Simulation summary

Crystal  Functional  Remark  Result
Fm-3m RbH(100) on I-4m2 KGa3(112)  r2SCAN+rVV10  -  work of separation per unit area 0.43 J m⁻²; shortest nearest-neighbor distance across the interface 1.62 Å; interfacial dipole shift -1.94 eV
rhombohedral RbDyO2 (0001)/rhombohedral Te4O9 (0001)  r2SCAN+rVV10  -  work of separation per unit area 0.54 J m⁻²; shortest nearest-neighbor distance across the interface 2.75 Å; interfacial dipole shift -3.21 eV
cubic TaC (100)/cubic HfO2 (111)  r2SCAN+rVV10  this method failed a lab check: work of separation  work of separation per unit area 1.38 J m⁻²
film of Ag (111) on AlF3 (10−10)  r2SCAN+rVV10  this method failed a lab check: a work of adhesion's change between two substrates  interface separation energy 0.22 J m⁻²; work of adhesion W_ad (at most 2γ_metal) 0.22 J m⁻²; contact angle 145 degrees
pyrochlore Ca2Ta2O7 (100)/kesterite Cu2ZnSnS4 (001)  r2SCAN+rVV10  -  work of separation per unit area 1.91 J m⁻²; shortest nearest-neighbor distance across the interface 1.92 Å; interfacial dipole shift 0.01 eV
film of CoAl (110) on tetragonal zirconia-structured ZrO2 (101)  r2SCAN+rVV10  this method failed a lab check: a work of adhesion's change between two substrates  interface separation energy 1.35 J m⁻²; work of adhesion W_ad (at most 2γ_metal) 1.35 J m⁻²; contact angle 120 degrees
film of Os (0001) on La2O3 (0001)  r2SCAN+rVV10  this method failed a lab check: a work of adhesion's change between two substrates  interface separation energy 1.25 J m⁻²; work of adhesion W_ad (at most 2γ_metal) 1.25 J m⁻²; contact angle 131 degrees
Fm-3m Co2FeSi(110) on P-4m2 InGaP2(100) [zincblende (110)]  r2SCAN+rVV10  this method failed a lab check: work of separation  work of separation per unit area 2.27 J m⁻²
cubic Li2S (110)/tetragonal BaSrTi2O6 (100) [perovskite (110)]  r2SCAN+rVV10  -  work of separation per unit area 1.21 J m⁻²; shortest nearest-neighbor distance across the interface 1.98 Å; interfacial dipole shift 0.95 eV
film of Ni (111) on Nb2O5 (111)  r2SCAN+rVV10  this method failed a lab check: a work of adhesion's change between two substrates  interface separation energy 1.29 J m⁻²; work of adhesion W_ad (at most 2γ_metal) 1.29 J m⁻²; contact angle 119 degrees
Pm-3m SrMg(100) on Fm-3m LiI(100)  r2SCAN+rVV10  this method failed a lab check: work of separation  work of separation per unit area 0.27 J m⁻²
Cmcm HfSi2(021) on Pm-3m SrTl(110)  r2SCAN+rVV10  -  work of separation per unit area 1.60 J m⁻²; shortest nearest-neighbor distance across the interface 2.60 Å; work function difference (film minus the substrate) 1.81 eV